Calculated properties

OH-terminated disordered RuO2 layer on Ru(0001) at 3.8 OH/nm², modelling native ruthenium oxide, reaction C5H7O2* + H2O → Hacac + OH* at a full inhibitor layer of acetylacetone (enol) (bound by Hacac + OH* → C5H7O2* + H2O; 2.5 per nm²), 1.57 nm² supercell, gas pressure 10 Pa by transition-state theory on rev-vdW-DF2//r2SCAN+rVV10 (remark: r2SCAN+rVV10 missed its lab check on layers' densities and losses; a higher saddle may lie on the way; an unconfirmed saddle; its electronic state is in doubt; one patch of a glass that a learned potential made; the saddle covers only an earlier part of the step) -> Arrhenius Ea of the reaction from the adsorbed state at 250 °C 1.16 eV, log10 of the first-order rate constant for reaction of the adsorbed species, in s⁻¹, at 250 °C 2.4, log10 γ (γ = reaction probability per collision) at 250 °C -5.9
bare W(110) slab, reaction Hf(NEtMe)4 → C12H31HfN4* + H* (by C-H scission; Hf(NEtMe)4 = tetrakis(ethylmethylamido)hafnium) at a full inhibitor layer of aniline (bound by aniline → C6H6N* + ½ H2; 2.7 per nm²), less one molecule per cell,, 1.48 nm² supercell, gas pressure 10 Pa by transition-state theory on r2SCAN+rVV10 (remark: not checked against measurements; an unconfirmed saddle; with estimated vibrations) -> Arrhenius Ea of the reaction from the adsorbed state at 250 °C 0.31 eV, log10(A / s⁻¹) for the reaction from the adsorbed state at 250 °C 9.4, log10 of the first-order rate constant for reaction of the adsorbed species, in s⁻¹, at 250 °C 6.4, log10 of the back-reaction rate constant in s⁻¹ at 250 °C 2.5, log10 γ (γ = reaction probability per collision) at 250 °C -3.3
amorphous SiO2 surface bearing 4.1 OH groups per nm², reaction O-H* + MoO2Cl2 → O-MoO2Cl* + HCl at a full inhibitor layer of phenol (bound by phenol + OH* → C6H5O* + H2O; 4.1 per nm²), less one molecule per cell,, 1.45 nm² supercell, gas pressure 10 Pa by transition-state theory on optB88-vdW//r2SCAN+rVV10 (remark: not checked against measurements; one patch of a glass that a learned potential made; the slab has a lower form; with estimated vibrations) -> Arrhenius Ea of the reaction from the adsorbed state at 400 °C 1.41 eV, log10 of the first-order rate constant for reaction of the adsorbed species, in s⁻¹, at 400 °C 1.1, log10 of the back-reaction rate constant in s⁻¹ at 400 °C 11.6, log10 γ (γ = reaction probability per collision) at 400 °C -11.5
bare Cu(111) slab, reaction Ru(tmm)(CO)3 → Ru(tmm)(CO)2* + CO* (Ru(tmm)(CO)3 = tricarbonyl(trimethylenemethane)ruthenium) at a full inhibitor layer of butyl(dimethylamino)dimethylsilane (bound by SiMe2(nBu)(NMe2) → SiC8H20N* + ½ H2; 1.3 per nm²), less one molecule per cell,, 1.48 nm² supercell, gas pressure 10 Pa by transition-state theory on optB88-vdW//r2SCAN+rVV10 (remark: not checked against measurements; with estimated vibrations) -> Arrhenius Ea of the reaction from the adsorbed state at 250 °C 0.55 eV, log10 of the first-order rate constant for reaction of the adsorbed species, in s⁻¹, at 250 °C 7.8, log10 of the back-reaction rate constant in s⁻¹ at 250 °C 1.9, log10 of the forward turnover frequency in s⁻¹ at 250 °C, neglecting the reverse reaction 0.2